DFT results

* Pt2NiSi4 (R-3m, rhombohedral): rev-vdW-DF2 N(E) within ~0.4 eV of EF 0.357 states/eV per atom
* Y4PtGa12 (Im-3m), Sn substituting for Ga (12-fold site), 1 in 24: HSE06 (remark: doubtful) N(E) within ~0.4 eV of EF 0.249 states/eV per atom
* TaNb3As2P2 (C2, monoclinic), v_P^{×} center, periodic cell with 32 atoms: PBEsol N(E) within ~0.4 eV of EF 0.384 states/eV per atom
* TaNbCu2Al2 (Amm2): r2SCAN+D3(BJ)+SOC N(E) within ~0.4 eV of EF 0.642 states/eV per atom
* Ti5Ge2Si (Fmmm): r²SCAN N(E) within ~0.4 eV of EF 1.011 states/eV per atom
* ordered YGa0.75Al0.25 (Pmm2, orthorhombic), Xe_i^{×} center, periodic cell with 32 atoms: HSE06 N(E) within ~0.4 eV of EF 0.508 states/eV per atom
* Sr3MgAl8 (R3m, rhombohedral), Tl_Al center (site 2 of 4), sublattice concentration 1/32: OFR2 N(E) within ~0.4 eV of EF 0.540 states/eV per atom
* TiCoAl (I4mm, tetragonal), v_Co^{×} center, periodic cell with 27 atoms: BLYP N(E) within ~0.4 eV of EF 0.959 states/eV per atom
* mitrofanovite Pt3Te4 (R-3m, rhombohedral), S_Te center (site 1 of 2), sublattice concentration 1/16: optB88-vdW N(E) within ~0.4 eV of EF 0.343 states/eV per atom
* D019 WIr3, Co_Ir center, sublattice concentration 1/18: r2SCAN+rVV10 N(E) within ~0.4 eV of EF 0.563 states/eV per atom
* NbVC (P3m1, trigonal), Ge_C center (next to 6 V), sublattice concentration 1/12: rev-vdW-DF2 N(E) within ~0.4 eV of EF 0.675 states/eV per atom
* Y8SiSe3S4 (R-3m), neutral S vacancy (site 1 of 2), 32-atom cell: HSE06 N(E) within ~0.4 eV of EF 0.335 states/eV per atom
* Hf3ZrIr4Sn4 (Pm): r²SCAN N(E) within ~0.4 eV of EF 0.448 states/eV per atom, energy of mixing ΔE_mix (reference states: HfIrSn and ZrIrSn, both in space group Pnma) 0.191 meV/atom
* dicobalt nitride (Pbcn, orthorhombic): HSE06 N(E) within ~0.4 eV of EF 0.464 states/eV per atom
* Cu3AsS4 (I-42m), Ni substituting for Cu (site 1 of 2), 1 in 15: PBEsol N(E) within ~0.4 eV of EF 0.339 states/eV per atom
* La3PSe2 (C2/m, monoclinic): BEEF-vdW N(E) within ~0.4 eV of EF 0.551 states/eV per atom
* YZnGa5 (P4/mmm, tetragonal), Sn_Ga center (11-fold site), sublattice concentration 1/20: r2SCAN+SOC N(E) within ~0.4 eV of EF 0.343 states/eV per atom
* CaMg4Ag2 (P42/mnm, tetragonal): AM05 N(E) within ~0.4 eV of EF 0.404 states/eV per atom
* Sc2MoAl3 (R-3m, rhombohedral), Mo_Sc^{×} center, periodic cell with 24 atoms: PBEsol N(E) within ~0.4 eV of EF 0.738 states/eV per atom
* Nb3CN2 (Cmc21, orthorhombic): vdW-DF3-opt1 N(E) within ~0.4 eV of EF 0.353 states/eV per atom
* barium manganese arsenide (I4/mmm, tetragonal), Sr_Ba center, sublattice concentration 1/5: PBEsol N(E) within ~0.4 eV of EF 0.460 states/eV per atom, total spin magnetic moment of the cell 0.000 Bohr magnetons, highest spin moment of any atom 3.219 Bohr magnetons
* Y2Pt8P (Cm): HISS N(E) within ~0.4 eV of EF 0.327 states/eV per atom
* Y8As3Te4S (R-3m, rhombohedral): PBEsol N(E) within ~0.4 eV of EF 0.367 states/eV per atom, VRH shear modulus G 45.78 GPa, E_Hill 114.3 GPa, elastic stiffness constant C11 134.6 GPa, elastic stiffness constant C12 36.57 GPa, elastic stiffness constant C13 55.52 GPa
* Pt3Se4 (R-3m, rhombohedral), P_Se center (site 2 of 2), sublattice concentration 1/16: r2SCAN+rVV10 N(E) within ~0.4 eV of EF 0.295 states/eV per atom